Computed values

When Sr(C3HO4N4)2·4H2O in #15 is calculated with r2SCAN+rVV10, the crystallographic density D_x is 2.19 g cm⁻³, the formation energy with respect to competing phases is 471 meV per atom and the cohesive energy is 4.46 eV/atom.